Si(CH3)(OC(CH3)(CHC(CH3)(O)))* → SiOC(CH3)(CHC(CH3)(O))* + CH3* on Ru(0001) | optB88-vdW//rev-vdW-DF2 (remark: not checked against measurements) | reaction energy (each species adsorbed separately) 0.49 eV